DFT results

compound & space group & system & method & remark & result \\
\hline
baddeleyite (ZrO₂) & - & Cd at the Zr position, net spin 1 μB at charge +1 and 0 μB at charge 0 & DD-r2SCAN & the same atoms are lower as another defect; such values missed their lab check & emission width at 0 K (electron capture at charge +1) 0.58 eV \\
InGaZnO4 & P2/m & Al on Zn's site next to a vacancy of In, with its cations ordered, on the In site with 6 O neighbours at a mean 2.19 Å, net spin 1 μB at charge -1 and 0 μB at charge -2 & HISS + one-dimensional multiphonon theory with HSE06 coupling & from an extrapolated curve; near or past the s-wave limit, so it only shows fast capture; such values missed their lab check badly, and real capture can be far faster & direct multiphonon capture cross-section at 300 K (hole capture at charge -2) 2.6e-14 cm² \\
the gas-phase protolysis Ni(CH2CHCH2)2 + CH3SH → Ni(CH2CHCH2)(CH3S) + CH3CHCH2 & - & - & ωB97M-V//ωB97X-D3(BJ) & this method missed its lab check on transition metals' reaction enthalpies & reaction enthalpy at 298 K 10.3 kJ/mol; Gibbs energy of reaction at 100 °C and 1 bar 2.6 kJ/mol; Gibbs energy of reaction at 200 °C and 1 bar 0.7 kJ/mol; Gibbs energy of reaction at 300 °C and 1 bar -1.0 kJ/mol; Gibbs energy of reaction at 400 °C and 1 bar -2.6 kJ/mol \\
c-In₂O₃ & - & Sn-C pair (Sn_In–C_O), charge 0, spin 1/2, on the In site with 6 O at a mean 2.18 Å, about C1 symmetry, nucleus: In with 5 O at 2.12 to 2.29 Å and 1 C at 2.40 Å, 2.4 Å from the atom with the most spin & hybrid DFT (HSE06) & - & quadrupole coupling eQVzz/h of ¹¹⁵In 148 MHz; field-gradient asymmetry η 0.66; net spin on the atom (in its Voronoi cell) 0.066 electrons; net s spin on the atom (in its PAW sphere) 0.018 electrons; net p spin on the atom (in its PAW sphere) 0.029 electrons; net d spin on the atom (in its PAW sphere) 0.019 electrons \\
AlN & - & N-Y pair (Nᵢ–Y_Al), charge 0, spin 1/2, about Cs symmetry, nucleus: Al with 5 N at 1.88 to 1.91 Å, 1.9 Å from the atom with the most spin & PBEsol on HSE06 geometries & - & quadrupole coupling eQVzz/h of ²⁷Al 7.26 MHz; net spin on the atom (in its Voronoi cell) -0.002 electrons \\
HfZrO₄ & Pc, No. 7 & Y-Y pair (Y_Zr–Y_Hf), polar orthorhombic phase, Hf and Zr in alternate (001) planes, charge -1, spin 1/2, about C1 symmetry, nucleus: Y with 7 O at 2.20 to 2.34 Å, part of the defect, 3.9 Å from the atom with the most spin & DD-PBE0 on HSE06 geometries & this charge is never the stable one & net spin on the atom (in its Voronoi cell) 0.000 electrons \\
clean Cu₂O(111) surface & - & surface Cu atom (bonded to 2 O; 0.7 Å below the adsorbate-free surface's top heavy atom) beside reacted SiHMe3 (split into C3H9Si (on O) and OH (with O from the slab, with no bond to the surface)), coverage 0.81 per nm² & r2SCAN ΔSCF on r2SCAN+rVV10 geometries & its lab check passed, but had no case like this; another termination may be more stable; the surface is metastable, as it has a lower form; includes a rearrangement of the slab; other products may be lower; less sure for a transition metal in a compound & core-level Cu 2p3/2 binding-energy shift (relative to the substrate's own line) 0.33 eV; initial-state part of the Cu 2p3/2 shift (relative to the substrate's own line) 0.08 eV; final-state (screening) part of the Cu 2p3/2 shift (relative to the substrate's own line) 0.25 eV \\
bare Si(100), with buckled dimers (p(2×2)) & - & one impact of a neutral 25 eV Ar atom, incident at 75° from the normal, on a line that passes 0.90 Å from Si at the top and 1.96 Å from Si 0.7 Å below the top, slab at 0 K, depths below the host's highest atom, negative above it & r2SCAN molecular dynamics & one trajectory, not a mean & kinetic energy of the slab (at 1.2 fs) 0.00 eV; kinetic energy of the slab (at 7.1 fs) 0.00 eV; kinetic energy of the slab (at 13 fs) 0.00 eV; kinetic energy of the slab (at 19 fs) 0.02 eV; kinetic energy of the slab (at 25 fs) 0.06 eV; kinetic energy of the slab (at 31 fs) 0.11 eV \\
P63mc GaN containing 1.2×10²¹ cm⁻³ of Bi_N substitutional defects (2.78% of N sites) & - & periodic array of neutral dopants, at the undoped r2SCAN lattice, no spin-orbit coupling & LAK on r2SCAN geometries & not checked against measurements & shift of the valence band edge on doping (aligned at the host's cores) -0.144 eV; spectral weight kept by the valence band edge 80 %; share of the valence band edge on Bi 0.9 %; shift of the conduction band edge on doping (aligned at the host's cores) 0.005 eV; spectral weight kept by the conduction band edge 92 %; share of the conduction band edge on Bi 0.9 % \\
transition state 2 in the aqueous-phase scission of the Si-Si bond of Si(SiH₃)F₂-SiH₃, a cluster model of Si, by the OH⁻ anion & - & 6 further explicit waters, etchant at 1 mol/L, associative path; at this point: Si-Si breaks & ωB97M-V/SMD//B3LYP-D4 & the vibrations don't confirm a saddle & Si-Si Wiberg bond order (bond to the leaving group) 0.20; intrinsic atomic orbital charge on the central Si 1.55 e; intrinsic atomic orbital charge on the leaving Si -0.23 e \\
reaction OH* → H* + O* on Al/Rh-terminated RhAl(110) precovered with 5.9 Al(CH3) per nm² & - & 1.01 nm² cell & harmonic transition-state theory on rev-vdW-DF2 & this method missed its lab check on clean surfaces' barriers; an adsorbed state may be short-lived; the layer rearranges into a higher form than its reference, and a lower one may exist; only an estimate, as no saddle converged & log10 of the backward rate constant in s⁻¹ (300 °C, per site at unit coverages) 10.3 \\
bare α-Al2O3(0001) & - & F atom (bonded to C; one of 2 alike) of intact adsorbed CF2, coverage 0.73 per nm² & PBEsol ΔSCF on r2SCAN+rVV10 geometries & not checked against measurements; at best metastable, as a reacted form is lower; less sure, as electrons probably drifted into a level that the hole pulls down & core-level F 1s binding-energy shift (relative to F bonded to C in gaseous CF2) -1.99 eV \\
elementary step CHCHNCH* + * → CHCHN* + CH* on Al-terminated NiAl(100) & - & - & r2SCAN+rVV10//rev-vdW-DF2 & not checked against measurements & reaction energy (each species adsorbed separately) -1.29 eV \\
aqueous conversion of [Mn(C4H4O6)(H2O)4]⁺ (octahedral, quintet, ligand bound by 1 alcohol O and 1 carboxyl O, protonated at alcohol O and carboxyl O) to [Mn(C4H5O6)(OH)(H2O)4]⁺ (octahedral, quintet, ligand bound by 1 carboxyl O, protonated at alcohol O ×2 and carboxyl O) & - & balanced by liquid water; ligand, in any protonation state: L-tartrate & r2SCAN-D4/SMD//B3LYP-D4 with no outer waters & not checked against measurements & standard Gibbs energy change at 25 °C 27.6 kJ/mol \\
amorphous SiO2 with 4.1 OH per nm² & - & band of the scissor of CH2 bonded to C and N (mixed with the antisymmetric deformation of CH3 bonded to C; one mode per cell) at the reacting site after the step O-H* + SiMe3(NEt2) → O-SiMe2(NEt2)* + CH4, 1.5 nm² cell & DFT (PBEsol) & not checked against measurements; one small patch, and a learned potential made the glass; the product may have lower forms; rough, from few k-points & infrared intensity (per cell, summed over both in-plane directions) 10 km/mol \\
adsorbate-free hexagonal La₂O₃(0001) & - & etch step SOCl2(g) → Cl (on 2 La) + SOCl (on 1 La and 1 O), with the surface's La-O formed (SOCl2 breaking its S-Cl bond), 1.20 nm² cell & RPBE//r2SCAN+rVV10 & not checked against measurements & reaction energy (from the separated reactants to the product) -1.12 eV \\
the aqueous cleavage of the Sc-O bond of Sc(OH)2(H2O)-OSc(OH)2(H2O) (a cluster model of Sc2O3) by HF2⁻ & - & 3 further explicit waters, etchant at 1 mol/L, a path on which the metal first binds the new group & LC-ωPBE-D3(BJ)/SMD//B3LYP-D4 & this method missed its lab check; includes the metal's uptake of water; the metal may hold too few waters; forms with a further bridge, which can be much lower, were left out & Gibbs energy of the product complex relative to the separated reactants (25 °C) -106.4 kJ/mol \\
amorphous multicomponent oxide with In, Ga and Zn cations in a mole ratio of 1:3:2 & - & O atom (neighbours Ga at 1.83 Å (which has 4 O), Ga at 1.88 Å (4 O), Zn at 2.03 Å (4 O)), defect-free, quenched sample 6 & LAK ΔSCF on r2SCAN geometries & not checked against measurements; a learned potential made the glass & core-level O 1s binding-energy shift (relative to its element's mean in the defect-free film) 0.17 eV \\
SiCl on Si-terminated TaSi₂(101̄2) with 11.8 preadsorbed Si atoms per nm² & - & 1.53 nm² cell & RPBE//rev-vdW-DF2 & the same calculation in rev-vdW-DF2 missed its lab check on clean surfaces; the surface itself rearranges; the layer rearranges into a higher form than its reference, and a lower one may exist & formation energy (against SiH4(g), HCl(g) and H2(g)) -0.93 eV; change in adsorption energy from the clean surface (positive if weaker) 0.14 eV \\
amorphous multicomponent oxide with In, Ga and Zn cations in a mole ratio of 2:1:2 & - & O atom (bonded to 3 In and 1 Zn; 3.89 Å from the defect) at an O vacancy (charge +2; the missing O was bonded to 1 In, 1 Ga and 1 Zn; nearest metals Ga at 1.9 Å, Zn at 2.0 Å, In at 2.6 Å, Ga at 3.3 Å and Ga at 3.3 Å) & DFT (r2SCAN) & such values missed their lab check; a learned potential made the glass; includes a lasting rearrangement of the glass; the sign means little, as η is near 1 & quadrupole coupling C_Q of ¹⁷O 3.13 MHz; field-gradient asymmetry η 0.99 \\
polar orthorhombic (Pca21) Hf0.5Zr0.5O2 with Sn on 6.25% of the cation sites & - & (111) film at -2% biaxial strain, one quasi-random Hf15Zr15Sn2O64 cell & HSE06 on r2SCAN+rVV10 geometries & not checked against measurements & theoretical band gap (counting any defect levels) 5.53 eV \\
amorphous HfO2 with 6.7 OH per nm² & - & S atom (bonded to 4 F) of intact adsorbed SF4, coverage 0.84 per nm² & r2SCAN ΔSCF on r2SCAN+rVV10 geometries & its lab check passed, but had no case like this; one small patch, and a learned potential made the glass; less sure, as electrons probably drifted into a level that the hole pulls down; functionals disagree widely & core-level S 2p3/2 binding energy (from the vacuum level of the adsorbate-free surface, calibrated to one measured line) 174.97 eV \\
the reaction HCOOH* → HCO* + OH* on Mo(110) precovered with 5.3 I per nm² & - & 1.12 nm² cell & optB88-vdW//rev-vdW-DF2 & the same calculation in rev-vdW-DF2 missed its lab check on clean surfaces' barriers; the layer rearranges into a higher form than its reference, and a lower one may exist & activation barrier from the adsorbed reactant 0.25 eV; reverse activation barrier from the separately adsorbed products 1.48 eV; energy of the transition state less that on the clean surface, both relative to the gas 0.94 eV \\
V_O in a-In-Ga-O (In:Ga = 1:5) & - & 32 sampled sites that can trap electrons, Fermi level at the conduction band minimum & hybrid DFT (HSE06) & a learned potential made the glass; not checked against measurements & share of sites whose stable charge is +2 56 %; share of sites whose stable charge is 0 44 % \\
4H-SiC & - & H-As pair (Hᵢ–As_Si), on the quasi-cubic site of Si, net spin 1 μB at charge +1 and 0 μB at charge 0, in a metastable form at charge 0 & hybrid DFT (HSE06) & one charge is never the lowest (negative U); such barriers missed their lab check, and real ones can be far lower & classical capture barrier from the configuration-coordinate curves (electron capture at charge +1) 0.80 eV; Marcus capture barrier (electron capture at charge +1) 0.59 eV; classical capture barrier from the configuration-coordinate curves (hole capture at charge 0) 0.26 eV; Marcus capture barrier (hole capture at charge 0) 0.21 eV \\
pristine Ir(111) slab & - & band of the bend of CH bonded to two C and Ru (the 5th highest in wavenumber of 6 such; 2 modes per cell) at the reacting site after the step RuCp2 → Ru(C5H5)* + C5H5*, 1.0 nm² cell & r2SCAN+rVV10 & such values missed their lab check in r2SCAN+rVV10; the product may have lower forms & harmonic wavenumber (intensity-weighted mean) 891 cm-1 \\
polar orthorhombic (Pca21) Hf0.5Zr0.5O2 with Sc on 6.25% of the cation sites and W on 3.12% of the cation sites & - & stress-free, one quasi-random Zr15Hf14Sc2WO64 cell, lowest unconstrained path found for polarization reversal in 32 formula units & r2SCAN+rVV10 & - & volume per cation site (at the transition state) 33.64 Å³; theoretical band gap (at the transition state) 3.44 eV \\
SiBr₃Cl_ad → SiBr₃_ad + Cl_ad on the (010) facet of ScSi terminated by both Sc and Si (axis lengths c < a < b) & - & - & RPBE//rev-vdW-DF2 & not checked against measurements & reaction energy (each species adsorbed separately) -1.38 eV \\
cubic CoSi₂ & Fm3̄m, No. 225 & O at an interstitial site, having pushed one Co off its site & PBEsol + defect scattering theory & not checked against measurements; less reliable, as a host atom has left its site; another form may be the real one; another form has nearly the same energy & residual resistivity in the dilute limit 25.9 μΩ cm per at.% \\
the reaction N2O* → N2* + O* on Ru(0001) precovered with 9.8 CO per nm² & - & 1.02 nm² cell & harmonic transition-state theory on r2SCAN+rVV10//rev-vdW-DF2 & the same calculation in rev-vdW-DF2 missed its lab check on clean surfaces' barriers & log10 of the forward rate constant in s⁻¹ (200 °C) 7.3; log10 of the forward rate constant in s⁻¹ (300 °C) 8.1; log10 of the forward rate constant in s⁻¹ (400 °C) 8.7; log10 of the backward rate constant in s⁻¹ (300 °C, per site at unit coverages) -16.9; log10 of the reaction probability per collision from the gas (300 °C, if the layer doesn't block it) -0.2 \\
V_O containing one H in amorphous In_4Ga_1Sn_1O_x & - & mean over sites & HSE06 + transition-state theory with r2SCAN prefactors & a learned potential made the glass; not checked against measurements; in r2SCAN it would probably ionise first at some sites & log10 of the lowest-barrier hop's rate per second (charge +1, from H on metal to a hydroxyl, at 100 °C) 0.1; log10 of the lowest-barrier hop's rate per second (charge +1, from H on metal to a hydroxyl, at 250 °C) 3.8; log10 of the lowest-barrier hop's rate per second (charge +1, from H on metal to a hydroxyl, at 400 °C) 5.9 \\
amorphous oxide of Ga and Zn in the atomic ratio 5:1 & - & O atom (bonded to 2 Ga and 2 Zn at 1.84 to 2.10 Å), defect-free, quenched sample 3 & r2SCAN with semicore states & such values missed their lab check; a learned potential made the glass; the sign means little, as η is near 1 & quadrupole coupling C_Q of ¹⁷O -3.45 MHz \\